Calculated properties

Formula & Space group & Case & Functional & Result \\
\hline
MoTa$_3$N$_4$ & P2/m & - & PBEsol & lattice constant a 4.961 Å; lattice constant b 2.889 Å; lattice constant c 5.800 Å; density 13.88 g/cm³; mean distance to the nearest neighbour 2.202 Å; β of the conventional cell 90.15 ° \\
Ca$_6$Eu & R$\bar{3}$ & - & PBEsol & lattice constant a 16.13 Å; lattice constant c 3.714 Å; density 2.335 g/cm³; mean distance to the nearest neighbour 3.714 Å; mean distance from Eu to its 8 nearest neighbours 3.724 Å \\
WPd4 & - & (001) film, about 8 Å thick & PBEsol & lattice constant a 6.167 Å; mean distance to the nearest neighbour 2.614 Å; height between the outermost atoms 5.783 Å \\
Ba2BiTaO6 & C2/m & Ni substituting for Bi, 1 in 4 & r²SCAN & lattice constant a 10.34 Å; lattice constant b 5.986 Å; lattice constant c 6.017 Å; mean distance from the doped site to its 6 nearest neighbours 2.199 Å; change in volume per atom -3.960 % \\
ZrTi2PtSi4 & Pm & Ag substituting for Pt, 1 in 4 & PBEsol & lattice constant a 4.933 Å; lattice constant b 3.684 Å; lattice constant c 6.880 Å; mean distance from the doped site to its 6 nearest neighbours 2.690 Å; change in volume per atom 1.809 % \\
GaTi$_3$ & Pm$\bar{3}$n & substitutional Al impurity at the Ga site, 1 in every 8 substituted & r²SCAN & lattice constant a 5.062 Å; mean distance from the doped site to its 12 nearest neighbours 2.838 Å; change in volume per atom 0.385 % \\
MoW$_3$Ta & Fmm2 & - & r²SCAN & lattice constant a 3.181 Å; lattice constant b 4.516 Å; lattice constant c 22.56 Å; density 16.98 g/cm³; mean distance to the nearest neighbour 2.734 Å; mean distance from Mo to its 8 nearest neighbours 2.744 Å \\
Pb4SnS4Se & C2/m & - & r²SCAN & lattice constant a 7.328 Å; lattice constant b 4.231 Å; lattice constant c 17.45 Å \\
LuTlPo2 & R-3m & - & r²SCAN & lattice constant a 4.484 Å; lattice constant c 24.88 Å; density 9.167 g/cm³; mean distance to the nearest neighbour 3.231 Å; shortest distance between two atoms 3.136 Å \\
Sn$_3$TiS$_4$Te$_4$ & Cm & - & r²SCAN & lattice constant a 13.41 Å; lattice constant b 7.795 Å; lattice constant c 7.724 Å \\
CdHg3Se4 & I-42m & - & r²SCAN & lattice constant a 6.219 Å; lattice constant c 12.18 Å \\
ordered Ba$_{0.5}$Sr$_{0.5}$Te & R$\bar{3}$m & - & HSE06 & lattice constant a 4.857 Å; lattice constant c 23.81 Å; density 4.918 g/cm³; mean distance to the nearest neighbour 3.407 Å; shortest distance between two atoms 3.378 Å \\